{"compound": "Ti2WSi2", "space_group": "P4/mbm", "method": "r²SCAN", "modulus of rigidity [GPa]": 125, "Young's modulus of elasticity [GPa]": 308}
{"compound": "o-PRuZr", "method": "r²SCAN", "modulus of rigidity [GPa]": 116, "Young's modulus of elasticity [GPa]": 295}
{"compound": "monoclinic titanium vanadium carbide (Ti₅VC₅)", "space_group": "#12", "method": "r²SCAN", "modulus of rigidity [GPa]": 163, "Young's modulus of elasticity [GPa]": 397}
{"compound": "HfPtAl", "space_group": "P-62m", "method": "r²SCAN", "modulus of rigidity [GPa]": 47, "Young's modulus of elasticity [GPa]": 128}
{"compound": "cubic Nb", "space_group": "#229", "method": "r²SCAN", "modulus of rigidity [GPa]": 24, "Young's modulus of elasticity [GPa]": 69, "observed": "shear modulus 37.5 GPa (bcc, polycrystal, 298 K), Young's modulus 103 GPa"}
{"compound": "tetragonal hafnium aluminum phosphide (Hf₄AlP)", "space_group": "#97", "method": "r²SCAN", "modulus of rigidity [GPa]": 94, "Young's modulus of elasticity [GPa]": 230}
{"compound": "hexagonal Sc-Zr-Sn compound ScZrSn", "space_group": "#194", "method": "r²SCAN", "modulus of rigidity [GPa]": 49, "Young's modulus of elasticity [GPa]": 125}
{"compound": "rhombohedral titanium niobium carbide (Ti₂Nb₂C₃)", "space_group": "#166", "method": "r²SCAN", "modulus of rigidity [GPa]": 154, "Young's modulus of elasticity [GPa]": 382}